| crystal | space group | system | theory | surface energy [J/m²] |
|---|---|---|---|---|
| AlN | F-43m, #216 | (110)-oriented surface, 13.8 Å film | MEAM (force field) | 1.80 |